With DFT-r2SCAN, we obtain for CsCuBr3 (space group I4/mmm) (+0.8% uniaxial strain along [001]) an elastic strain energy of 0.124 meV/atom and a uniaxial stress σ (positive in tension) of 0.190 GPa.
With DFT-r2SCAN, we obtain for GaInAl2N4 (space group C2/m) (-0.75% uniaxial strain along [001]) an elastic strain energy of 0.719 meV/atom and a uniaxial stress σ (positive in tension) of -2.909 GPa.
Calculations on PtS (space group P42/m) (+1% biaxial strain in the (100) plane) with PET-OMAD-S (machine-learned potential) yield an elastic strain energy of 2.180 meV/atom and an average in-plane stress (σxx + σyy)/2 (tensile > 0) of 2.039 GPa.
With EAM (force field), we obtain for Ni2AgCu2Al5 (space group C2/m, #12) ((010) biaxial strain, ε∥ = +2.4%, ε⊥ = 0) (remark: doubtful: it relaxed to a cell whose proportions differ from the given one's by over 8%) an elastic strain energy of 11.05 meV/atom and an average in-plane stress (σxx + σyy)/2 (tensile > 0) of 4.390 GPa.
Calculations on MnCuCo4Sn2 (space group P4/mmm, #123) (ε_biax = +0.75% in the (001) plane) with PET-OMat-S (machine-learned potential) yield an elastic strain energy of 0.325 meV/atom and an average in-plane stress (σxx + σyy)/2 (tensile > 0) of 0.551 GPa.
With PET-OMAD-S (machine-learned potential), we obtain for Pb2CdSn3S6 (space group C2/m, #12) (ε_[100] = -2%, uniaxial) an elastic strain energy of 2.239 meV/atom and a uniaxial stress σ (positive in tension) of -1.480 GPa.
With PET-MAD-S 1.6 (machine-learned potential), we obtain for Zn4Sn3SiP8 (space group C2, #5) ((001) biaxial strain, ε∥ = +2.4%, ε⊥ = 0) an elastic strain energy of 12.94 meV/atom and an average in-plane stress (σxx + σyy)/2 (tensile > 0) of 3.767 GPa.
Calculations on Cd2Hg3S5 (space group R3m, #160) (ε_[1-100] = -2.4%, uniaxial) with DFT-r2SCAN yield an elastic strain energy of 2.118 meV/atom and a uniaxial stress σ (positive in tension) of -1.008 GPa.